Crystal; Case; Theory; Remark; Vertical emission energy for radiative capture of a hole by the defect in charge state -2 [eV]; Vertical photoionization energy for hole emission from charge state -1 [eV]
monoclinic HfO2; carbon–vacancy complex (CO–VO), at O sites with 4 Hf neighbors (average 2.20 Å) and 4 Hf neighbors (average 2.20 Å), spin moment 1 μB in the -1 charge state and 0 μB in the -2 charge state, with the -1 charge state in a metastable structure; r2SCAN; "the host also self-traps holes; such energies were too low in their lab check"; 2.78; 4.44